Calculated properties

In2Al3Sb5 (space group I-4m2), (100) surface, 6.7 Å film | HISS (remark: doubtful: it includes the strain energy of another functional's geometry) | E_surf: 0.63 J/m^2
La2AuGe (space group P4/mmm, tetragonal) | AM05 | average DOS within approximately ±0.4 eV of the Fermi level: 0.821 states/eV per atom
anti-NiAs-type niobium mononitride, rhodium replacing niobium, sublattice concentration 1/18 | r2SCAN meta-GGA | average DOS within approximately ±0.4 eV of the Fermi level: 0.208 states/eV per atom
(100)-oriented Mn2GaGe surface (space group I4mm, tetragonal), 4.1 Å thin film | r2SCAN meta-GGA | magnetization M: 1.71 Bohr magnetons per atom